Simulation summary

Compound	Symmetry	System	Method	Result
YSc5N6	C2/m, no. 12	-	GGA-PBE	lattice constant a 16.85 Å; lattice constant b 3.244 Å; lattice constant c 5.623 Å
HgZn4Se4Te	Imm2, no. 44	-	GGA-PBE	lattice constant a 4.189 Å; lattice constant b 4.189 Å; lattice constant c 29.74 Å; density 5.763 g/cm³; mean distance to the nearest neighbour 2.538 Å; shortest distance between two atoms 2.499 Å
SiSe2	C2/c, no. 15	As incorporated on the Se sublattice (As_{Se}), 1 in 24	rev-vdW-DF2	lattice constant a 11.17 Å; lattice constant b 5.911 Å; lattice constant c 5.900 Å; mean distance from the doped site to its 2 nearest neighbours 2.370 Å; change in volume per atom -0.461 %
Al2NP	C222	under +0.8% of biaxial strain in the (110) plane (on the ordered crystal's own axes)	GGA-PBE	lattice constant a 4.918 Å; lattice constant b 4.993 Å; lattice constant c 4.954 Å
rutile GeO2	-	In incorporated on the Ge sublattice (In_{Ge}), 1 in 8	GGA-PBEsol	lattice constant a 4.502 Å; lattice constant c 2.932 Å; mean distance from the doped site to its 6 nearest neighbours 2.077 Å; change in volume per atom 5.070 %
RuIrGe2	Pmn2_1, no. 31	-	GGA-PBEsol	lattice constant a 3.062 Å; lattice constant b 5.876 Å; lattice constant c 6.545 Å; density 12.37 g/cm³; mean distance to the nearest neighbour 2.480 Å; shortest distance between two atoms 2.473 Å
Li3SbS3	R-3, no. 148	Pb incorporated on the Sb sublattice (Pb_{Sb}), 1 in 4	GGA-PBEsol	lattice constant a 7.010 Å; lattice constant c 19.34 Å; mean distance from the doped site to its 3 nearest neighbours 2.823 Å; change in volume per atom 0.319 %
Ga5As2Sb3	R3m, no. 160	Ge incorporated on the Ga sublattice (Ge_{Ga}) (site 4 of 5), 20% Ge	r2SCAN meta-GGA	lattice constant a 4.271 Å; lattice constant c 51.47 Å; mean distance from the doped site to its 4 nearest neighbours 2.612 Å; change in volume per atom 2.486 %